Q: What does r²SCAN give for an O atom (bonded to 1 Ga and 2 Zn; 3.12 Å from the defect) at an O vacancy holding one H (charge +1; as H on metal; the missing O was bonded to 1 In, 1 Ga and 1 Zn; nearest metals Zn at 1.8 Å, Ga at 2.2 Å, In at 2.2 Å, Ga at 3.2 Å and Zn at 3.7 Å) in amorphous InGaZnO4 of low density (4.75 g/cm³) (remark: such values missed their lab check; a learned potential made the glass)?
A: The nuclear quadrupole coupling constant C_Q of ¹⁷O is 5.81 MHz and the η (EFG) is 0.20.